First-principles data

Formula & Symmetry & Functional & Result \\
\hline
Ag$_{2}$Cu$_{15}$La$_{2}$ & R$\bar{3}$m & r2SCAN & La-site V$_{zz}$ 3.67 ×10²¹ V/m²; η of the EFG at La 0.00; unsigned quadrupole coupling constant (QCC) of La 18.3 MHz; highest NQR transition frequency for La 3.92 MHz; Ag-site V$_{zz}$ 6.48 ×10²¹ V/m²; η of the EFG at Ag 0.00 \\
GeP & R3m & r2SCAN+rVV10 & interband ε$_{2}$ at 3 eV 8.1; interband ε$_{2}$ at 5 eV 14 \\
ZnIrRh$_{2}$ & P4/mmm & r2SCAN & Rh-site V$_{zz}$ 1.89 ×10²¹ V/m²; η of the EFG at Rh 0.00; Zn-site V$_{zz}$ -2.62 ×10²¹ V/m²; η of the EFG at Zn 0.00; unsigned quadrupole coupling constant (QCC) of Zn 7.74 MHz; highest NQR transition frequency for Zn 2.32 MHz \\
Pb2MgUO6 & P21/c & HSE06 & theoretical smallest direct gap 2.81 eV; theoretical band gap in the presence of spin-orbit coupling 2.54 eV; theoretical direct gap E$_{g}$,dir with spin-orbit coupling included 2.58 eV \\